Computed values

Q: What does r2SCAN+rVV10 give for InAsSe (Pnma)?
A: The shear modulus G is 18 GPa and the modulus of elasticity is 45 GPa.

Q: What does r²SCAN give for La2YO3 (P-3m1)?
A: The shear modulus G is 72 GPa and the modulus of elasticity is 182 GPa.

Q: What does r²SCAN give for NaScHfO4 (Pmc2_1)?
A: The shear modulus G is 74 GPa and the modulus of elasticity is 185 GPa.

Q: What does r²SCAN give for ZrVMo (Imma)?
A: The shear modulus G is 45 GPa and the modulus of elasticity is 123 GPa.

Task: estimate the r²SCAN result for BiMn2O6 (P-31m).
Answer: shear modulus G 90 GPa and modulus of elasticity 231 GPa

Q: What does r2SCAN+rVV10 give for Na3ErBr6 (P2_1/c)?
A: The shear modulus G is 11 GPa and the modulus of elasticity is 27 GPa.

Task: estimate the r2SCAN+rVV10 result for Al2SeS2 (Cc).
Answer: shear modulus G 26 GPa and modulus of elasticity 63 GPa

Q: What does r2SCAN+rVV10 give for NaSbI4 (C2/m)?
A: The shear modulus G is 7 GPa and the modulus of elasticity is 18 GPa.